Simulation summary

r2SCAN meta-GGA run on monoclinic Cs₂NaVO₄ (P2₁/m, no. 11), at 300 K finished: cubic anharmonicity of the forces at classical thermal amplitudes as a percentage of the harmonic term = 17, Γ_4ph as a percentage of Γ_total for heat-carrying phonons = 22, wave-like tunneling share of κL in percent = 21
r2SCAN meta-GGA run on Hf2TiPt4Sb4 (I-42m), at 600 K finished: cubic anharmonicity of the forces at classical thermal amplitudes as a percentage of the harmonic term = 21, Γ_4ph as a percentage of Γ_total for heat-carrying phonons = 6, wave-like tunneling share of κL in percent = 2
r2SCAN meta-GGA run on Mg3MnN4 (Pmn21), at 300 K finished: cubic anharmonicity of the forces at classical thermal amplitudes as a percentage of the harmonic term = 16, Γ_4ph as a percentage of Γ_total for heat-carrying phonons = 4, wave-like tunneling share of κL in percent = 2
r2SCAN+rVV10 run on rhombohedral AlSiTe (R-3m, no. 166), at 600 K finished: cubic anharmonicity of the forces at classical thermal amplitudes as a percentage of the harmonic term = 23, Γ_4ph as a percentage of Γ_total for heat-carrying phonons = 16, wave-like tunneling share of κL in percent = 1
r2SCAN+rVV10 run on monoclinic BiSe₂ (C2/m, no. 12), at 300 K finished: cubic anharmonicity of the forces at classical thermal amplitudes as a percentage of the harmonic term = 20, Γ_4ph as a percentage of Γ_total for heat-carrying phonons = 10, wave-like tunneling share of κL in percent = 11
r2SCAN meta-GGA run on CuMoO₄-III, at 300 K finished: cubic anharmonicity of the forces at classical thermal amplitudes as a percentage of the harmonic term = 15, Γ_4ph as a percentage of Γ_total for heat-carrying phonons = 14, wave-like tunneling share of κL in percent = 6
r2SCAN meta-GGA run on monoclinic Ba₂Si₃O₈ (P2₁/c, no. 14), at 600 K finished: cubic anharmonicity of the forces at classical thermal amplitudes as a percentage of the harmonic term = 20, Γ_4ph as a percentage of Γ_total for heat-carrying phonons = 24, wave-like tunneling share of κL in percent = 51
r2SCAN meta-GGA run on B19 TiAu (Pmma), at 300 K finished: cubic anharmonicity of the forces at classical thermal amplitudes as a percentage of the harmonic term = 19, Γ_4ph as a percentage of Γ_total for heat-carrying phonons = 12, wave-like tunneling share of κL in percent = 1
r2SCAN meta-GGA run on BaSb2O6 (P-31m), at 300 K finished: cubic anharmonicity of the forces at classical thermal amplitudes as a percentage of the harmonic term = 13, Γ_4ph as a percentage of Γ_total for heat-carrying phonons = 7, wave-like tunneling share of κL in percent = 2
r2SCAN meta-GGA run on stillwellite-type BaBPO₅, at 600 K finished: cubic anharmonicity of the forces at classical thermal amplitudes as a percentage of the harmonic term = 18, Γ_4ph as a percentage of Γ_total for heat-carrying phonons = 24, wave-like tunneling share of κL in percent = 36
r2SCAN+rVV10 run on monoclinic PtSeS (P2₁/m, no. 11), at 600 K finished: cubic anharmonicity of the forces at classical thermal amplitudes as a percentage of the harmonic term = 19, Γ_4ph as a percentage of Γ_total for heat-carrying phonons = 8, wave-like tunneling share of κL in percent = 0.00
r2SCAN+rVV10 run on Y2TeSe2 (Immm), at 600 K finished: cubic anharmonicity of the forces at classical thermal amplitudes as a percentage of the harmonic term = 26, Γ_4ph as a percentage of Γ_total for heat-carrying phonons = 26, wave-like tunneling share of κL in percent = 7
r2SCAN meta-GGA run on MgZr4O9 (C2/m), at 600 K finished: cubic anharmonicity of the forces at classical thermal amplitudes as a percentage of the harmonic term = 18, Γ_4ph as a percentage of Γ_total for heat-carrying phonons = 9, wave-like tunneling share of κL in percent = 29
r2SCAN meta-GGA run on orthorhombic EuZrS₃ (Pnma, no. 62), at 300 K finished: cubic anharmonicity of the forces at classical thermal amplitudes as a percentage of the harmonic term = 19, Γ_4ph as a percentage of Γ_total for heat-carrying phonons = 13, wave-like tunneling share of κL in percent = 11
r2SCAN+rVV10 run on rhombohedral CsTmS₂ (R-3m, no. 166), at 300 K finished: cubic anharmonicity of the forces at classical thermal amplitudes as a percentage of the harmonic term = 20, Γ_4ph as a percentage of Γ_total for heat-carrying phonons = 14, wave-like tunneling share of κL in percent = 1
r2SCAN meta-GGA run on tetragonal AgGa₅Se₄S₄ (P-42m, no. 111), at 600 K finished: cubic anharmonicity of the forces at classical thermal amplitudes as a percentage of the harmonic term = 25, Γ_4ph as a percentage of Γ_total for heat-carrying phonons = 26, wave-like tunneling share of κL in percent = 15
r2SCAN+rVV10 run on fibrous red P (P-1), at 300 K finished: cubic anharmonicity of the forces at classical thermal amplitudes as a percentage of the harmonic term = 14, Γ_4ph as a percentage of Γ_total for heat-carrying phonons = 12, wave-like tunneling share of κL in percent = 3
r2SCAN meta-GGA run on orthorhombic SrCu₂O₃ (Cmmm, no. 65), at 600 K finished: cubic anharmonicity of the forces at classical thermal amplitudes as a percentage of the harmonic term = 28, Γ_4ph as a percentage of Γ_total for heat-carrying phonons = 12, wave-like tunneling share of κL in percent = 10
r2SCAN meta-GGA run on tetragonal Li₂CaSiO₄ (I-42m, no. 121), at 600 K finished: cubic anharmonicity of the forces at classical thermal amplitudes as a percentage of the harmonic term = 21, Γ_4ph as a percentage of Γ_total for heat-carrying phonons = 20, wave-like tunneling share of κL in percent = 17
r2SCAN+U run on spinel ZnCo₂O₄, at 300 K finished: cubic anharmonicity of the forces at classical thermal amplitudes as a percentage of the harmonic term = 13, Γ_4ph as a percentage of Γ_total for heat-carrying phonons = 4, wave-like tunneling share of κL in percent = 1
r2SCAN+rVV10 run on Ag2CuTaTe4 (P-42m), at 300 K finished: cubic anharmonicity of the forces at classical thermal amplitudes as a percentage of the harmonic term = 20, Γ_4ph as a percentage of Γ_total for heat-carrying phonons = 17, wave-like tunneling share of κL in percent = 1
r2SCAN+rVV10 run on cubic Sr₃LaP₃ (P2₁3, no. 198), at 600 K finished: cubic anharmonicity of the forces at classical thermal amplitudes as a percentage of the harmonic term = 23, Γ_4ph as a percentage of Γ_total for heat-carrying phonons = 13, wave-like tunneling share of κL in percent = 28
r2SCAN+U run on rhombohedral Zn₂FeCr₃O₈ (R-3m, no. 166), at 600 K finished: cubic anharmonicity of the forces at classical thermal amplitudes as a percentage of the harmonic term = 21, Γ_4ph as a percentage of Γ_total for heat-carrying phonons = 9, wave-like tunneling share of κL in percent = 3
r2SCAN meta-GGA run on monoclinic PdV₂O₆ (C2/c, no. 15), at 600 K finished: cubic anharmonicity of the forces at classical thermal amplitudes as a percentage of the harmonic term = 21, Γ_4ph as a percentage of Γ_total for heat-carrying phonons = 34, wave-like tunneling share of κL in percent = 31
r2SCAN+U run on rhombohedral Sr₃YFeO₆ (R-3c, no. 167), at 300 K finished: cubic anharmonicity of the forces at classical thermal amplitudes as a percentage of the harmonic term = 14, Γ_4ph as a percentage of Γ_total for heat-carrying phonons = 6, wave-like tunneling share of κL in percent = 11
r2SCAN+rVV10 run on In4GeSb2Te (I-42m), at 300 K finished: cubic anharmonicity of the forces at classical thermal amplitudes as a percentage of the harmonic term = 19, Γ_4ph as a percentage of Γ_total for heat-carrying phonons = 20, wave-like tunneling share of κL in percent = 2
r2SCAN+rVV10 run on TiP2Se6 (R3), at 300 K finished: cubic anharmonicity of the forces at classical thermal amplitudes as a percentage of the harmonic term = 17, Γ_4ph as a percentage of Γ_total for heat-carrying phonons = 6, wave-like tunneling share of κL in percent = 1
r2SCAN+rVV10 run on monoclinic BiInS (C2/m, no. 12), at 600 K finished: cubic anharmonicity of the forces at classical thermal amplitudes as a percentage of the harmonic term = 27, Γ_4ph as a percentage of Γ_total for heat-carrying phonons = 17, wave-like tunneling share of κL in percent = 5
r2SCAN+rVV10 run on tetragonal ZrOTe (P4/nmm, no. 129), at 600 K finished: cubic anharmonicity of the forces at classical thermal amplitudes as a percentage of the harmonic term = 21, Γ_4ph as a percentage of Γ_total for heat-carrying phonons = 8, wave-like tunneling share of κL in percent = 3
r2SCAN+rVV10 run on tetragonal Sr₆N₂Te₃ (I4/mmm, no. 139), at 600 K finished: cubic anharmonicity of the forces at classical thermal amplitudes as a percentage of the harmonic term = 26, Γ_4ph as a percentage of Γ_total for heat-carrying phonons = 18, wave-like tunneling share of κL in percent = 17
r2SCAN meta-GGA run on rhombohedral Cu₃NbSeS₃ (R3m, no. 160), at 600 K finished: cubic anharmonicity of the forces at classical thermal amplitudes as a percentage of the harmonic term = 26, Γ_4ph as a percentage of Γ_total for heat-carrying phonons = 16, wave-like tunneling share of κL in percent = 6
r2SCAN+U run on ilmenite CoMnO₃, at 300 K finished: cubic anharmonicity of the forces at classical thermal amplitudes as a percentage of the harmonic term = 13, Γ_4ph as a percentage of Γ_total for heat-carrying phonons = 5, wave-like tunneling share of κL in percent = 1